Simulation summary

When wurtzite AlN with 16.7% Ca and 16.7% Ti on the cation sublattice (film orientation (0001), -3% biaxial strain, Al<sub>32</sub>Ca<sub>8</sub>Ti<sub>8</sub>N<sub>48</sub> simulation cell, one quasi-random structure) is calculated with r²SCAN+rVV10 (remark: not checked against measurements), the lattice parameter a is 3.152 angstrom and the c is 5.236 angstrom. When the etch step (*O)3SiH + H2O(g) → (*O)2SiH(OH) + *OH (H2O breaking the Si-O back bond) on hydroxylated α-cristobalite SiO<sub>2</sub>(101) with 4.9 single silanols per nm² (1.63 nm^2 surface supercell) is calculated with r²SCAN+rVV10, the bond length of the newly formed Si–O bond in the product state is 1.64 angstrom and the bond length of the newly formed O–H bond in the product state is 0.97 angstrom. We ran rev-vdW-DF2 on the reaction Ti(CH3)Cl* → TiCl* + CH3* on N/Ti-terminated TiN(100) and found that its Ti–C distance in the transition state, breaking bond is 4.05 angstrom, its ν<sub>imag</sub> of the transition state (magnitude, slab frozen) is 41 cm^-1, its transition-state net Bader charge of the adsorbate is -0.24 e and its ΔE<sub>ZPE</sub>‡ for the forward reaction is -0.01 eV. When the reaction CH3* + H* → CH4(g) (recombinative desorption) at two neighbouring atoms of a step's edge (Si-CH3 and Ge-H) on otherwise H-terminated Si(001)-(2×1) with nonrebonded SB steps (periodic surface cell, 4.73 nm²) is calculated with r²SCAN+rVV10, the ΔZPE‡ is -0.11 eV. When a neutral Ru atom interacting with a neutral Ir atom in vacuum (lowest-energy electronic solution found) is calculated with scalar-relativistic r²SCAN, the energy of the highest occupied orbital at an internuclear distance of 0.9 Å is -3.89 eV, the energy of the highest occupied orbital at an internuclear distance of 1 Å is -4.38 eV, the energy of the highest occupied orbital at an internuclear distance of 1.1 Å is -3.50 eV, the energy of the highest occupied orbital at an internuclear distance of 1.2 Å is -3.77 eV, the energy of the highest occupied orbital at an internuclear distance of 1.3 Å is -3.80 eV and the energy of the highest occupied orbital at an internuclear distance of 1.4 Å is -3.84 eV. We ran RPBE ΔSCF on r²SCAN+rVV10 geometries on a surface W atom (bonded to 10 W, and to Cl of the adsorbate; level with the adsorbate-free surface's top heavy atom; one of 4 alike) beside reacted BCl3 (split into BCl (on W) and 2 × Cl (on W)) on bare W(110) surface (adsorbed at an areal density of 0.88/nm²) (remark: its lab check passed, but had no case like this; other products may be lower) and found that its W 4f7/2 binding energy (referenced to the Fermi level, calibrated to one measured line) is 31.23 eV and its W 4f7/2 binding energy shift relative to the substrate peak is -0.17 eV. We ran transition-state theory on rev-vdW-DF2//r²SCAN+rVV10 on the reaction Ru(EtCp)2 → C14H17Ru* + H* (by C-H scission; Ru(EtCp)2 = bis(ethylcyclopentadienyl)ruthenium) at a full inhibitor layer of acetylacetone (enol) (bound by Hacac → C5H7O2* + ½ H2; 2.7 per nm²), less one molecule per cell, on pristine Co(0001) (10 Pa gas pressure, 1.47 nm² cell) (remark: not checked against measurements; an unconfirmed saddle; the inhibitors move aside, over an unknown barrier; with estimated vibrations) and found that its Arrhenius activation energy referenced to the adsorbed state at 250 °C is 0.61 eV, its lg(k/s⁻¹) for the reaction starting from the adsorbed state, 250 °C is 7.2, its log10 of the back-reaction rate constant in s⁻¹ at 250 °C is 7.4 and its log10 of the reaction probability at 250 °C is -4.0. When a Ga atom (bonded to 2 Si at 2.36 Å and 2 P at 2.41 Å; at the interface) in a stack of fully strained GaP epilayer on (001)-oriented silicon is calculated with PBEsol ΔSCF on HSE06 geometries (remark: atoms' shifts narrowly missed their lab check; one small model of the interface), the Ga 2p BE shift (reference: mean peak position inside the GaP) is -0.63 eV, the initial-state Ga 2p CLS (vs. GaP interior average) is -0.45 eV and the electronic relaxation contribution to the Ga 2p BE shift from the average over interior gallium atoms of the GaP is -0.18 eV.